Calculated properties

Within r²SCAN+rVV10, Bi4Hf (P4/mcc) is found to have a formation energy per atom of -0.01 eV per atom.
Within DFT (r2SCAN), BaK2O2 (P-3m1) is found to have a calculated Eg (direct) of 3.11 eV.
Within strained cells' stresses (r²SCAN), ZnK2Te2 (Ibam) is found to have a longitudinal modulus M passed to AMSET of 31 GPa.
Within DFT (r2SCAN), AuRe2Hf3 (P4/mmm) is found to have a modulus of rigidity of 72 GPa and a Young's modulus (Y) of 191 GPa.